Simulation summary

AgBC4N4 (silver tetracyanoborate) in P-43m / WC / calculated largest energy gap near the Fermi level: 4.379 eV / calculated HOMO-LUMO energy gap ΔE_HL: 4.379 eV
(11-20) CaAuP surface in P63/mmc, film 4.2 angstroms in thickness / r2SCAN meta-GGA / ionization potential: 4.06 eV
Cs2InCl5 in I4mm / HSE06 hybrid DFT / calculated largest energy gap near the Fermi level: 4.966 eV / calculated HOMO-LUMO energy gap ΔE_HL: 4.966 eV
(11-20) BaBi2O6 surface in P-31m, film 11.2 angstroms in thickness / DFT (PBEsol) / E_surf: 0.88 J/m2
(101) Ti5Sb3 surface in I4/mcm, film 4.8 angstroms in thickness / DFT (PBEsol) / vacuum work function: 4.33 eV
Zr8N8Te3Se in Imm2 / PET-OMAD-S (machine-learned potential) / Hill-averaged shear modulus G_H: 68.60 GPa / isotropic Young's modulus in the Voigt–Reuss–Hill (VRH) scheme: 177.0 GPa / maximum phonon frequency at Γ (simulation cell): 641.6 cm^-1 / formation energy referenced to the P63/mmc phases of Zr2N2Se and Zr2N2Te: 7.542 meV atom⁻¹ / Poisson's ratio (Voigt–Reuss–Hill average): 0.290 / polycrystalline longitudinal sound velocity: 5.858 km/s
(100) Ir3Zn surface in Imm2, film 4.1 angstroms in thickness / DFT-LDA / vacuum work function: 4.68 eV
(100) BaZn2AlSn surface in I4mm, film 11.5 angstroms in thickness / r2SCAN meta-GGA / mean nearest-neighbor separation: 2.819 Å / film thickness measured between the outermost atomic centers: 9.642 Å / smallest interatomic separation: 2.577 Å
Ba2MgAg2 in P4/mbm, neutral Va_Mg, relative to the pure elements, supercell of 30 atoms / DFT (PBEsol) / E_form: 0.61 eV
(11-20) MgSc2N surface in P63/mmc, film 4.8 angstroms in thickness / GAM / vacuum work function: 3.16 eV
(010) PtNiGe2 surface in P21/m, film 5.4 angstroms in thickness / DFT (PBEsol) / density of states within about 0.2 eV of the Fermi energy: 0.534 states/eV per atom
Sc4SnSe3 in Cmmm / r2SCAN meta-GGA / a: 7.931 Å / b-axis lattice constant: 11.17 Å / lattice parameter c: 3.919 Å / mass density: 5.121 g/cm3 / mean nearest-neighbor separation: 2.772 Å / average distance d_avg from Se to the 6 nearest atoms: 2.778 Å
Ni3Al (trinickel aluminide) in Pmmn, (100) face, film 4.0 angstroms in thickness / HSE06 hybrid DFT (remark: doubtful: it includes the strain energy of another functional's geometry) / E_surf: 1.99 J/m2
Pt7Cu in Fm-3m, Ir_Pt (next to 12 Pt), 1 out of 28 / DFT (PBEsol) / a: 7.756 Å / ⟨d⟩ from the doped site to its 12 NNs: 2.724 Å / relative change in mean atomic volume: -0.246 %
wurtzite-stannite Cu2CdSiSe4, As_Cu, 1 out of 8 / r2SCAN meta-GGA / calculated largest energy gap near the Fermi level: 0.810 eV / calculated HOMO-LUMO energy gap ΔE_HL: 0.810 eV
(100) RaPo3 surface in P4/mbm, film 8.2 angstroms in thickness / HSE06 hybrid DFT / calculated electronic band gap: 1.30 eV
PtZn4Ag4 in Cm / vdW-DF3-opt2 (remark: doubtful: it includes the strain energy of another functional's geometry) / ΔH_f: -0.12 eV atom⁻¹
(11-20) AgInSeTe surface in R3m, film 8.9 angstroms in thickness / r2SCAN meta-GGA / ionization potential: 5.32 eV
(11-20) NiAgF2 surface in R-3m, film 4.4 angstroms in thickness / HSE06 hybrid DFT / maximum local spin moment: 1.788 μB
Ag3Al5 in P-4m2, Zn_Ag (next to 4 Ag and 8 Al), 1 out of 12 / r²SCAN+SOC (remark: doubtful) / density of states within about 0.4 eV of the Fermi energy: 0.350 states/eV per atom
Mo5RuAgAl in Pmm2, Cd_Al, 1 out of 4 / optPBE-vdW (remark: doubtful: it includes the strain energy of another functional's geometry) / substitution energy: 2.16 eV
antiperovskite Rb3AuO in Pm-3m, Ag substituting for Au, 1 in 7 / DFT (PBEsol) / substitution energy: 0.65 eV
(010) Cd4ZnSeTe4 surface in Cm, film 6.7 angstroms in thickness / MS0 (remark: doubtful: it includes the strain energy of another functional's geometry) / E_surf: 0.28 J/m2
Ti10Ga6N in P-31m / DFT (PBEsol) / bulk modulus: 135 GPa
Sc3BiS6 in P21/m / r2SCAN meta-GGA / directional harmonic mean hole mass ⟨1/m_h*⟩⁻¹: 0.759 m₀
(11-20) ZrNiCuAl surface in P-6m2, film 8.3 angstroms in thickness / HSE06 hybrid DFT / vacuum work function: 4.16 eV
(100) KAgSe surface in P4/nmm, film 4.4 angstroms in thickness / HSEsol / calculated electronic band gap: 1.35 eV
CaNi2SiAs in I4mm, neutral As_i, relative to the pure elements, supercell of 25 atoms / DFT-LDA (remark: doubtful: it includes the strain energy of another functional's geometry) / E_form: 2.51 eV
kappa-phase Zr9Mo4O3 / DFT (PBEsol) / c33: 303.3 GPa / c44: 63.94 GPa / Poisson's ratio (Voigt–Reuss–Hill average): 0.316
ordered Mg0.5Zn0.5Te in Pmn21 / PET-MAD-S 1.6 (machine-learned potential) / V/N: 31.0 Å³ per atom
ScTaGa in P4/nmm, (100) surface, 9.7 Å film / BEEF-vdW / vacuum work function: 3.81 eV
CdSiP2 (cadmium silicon phosphide) in I-42d, (110) face, film 18.0 angstroms in thickness / r2SCAN meta-GGA / E_surf: 0.81 J/m2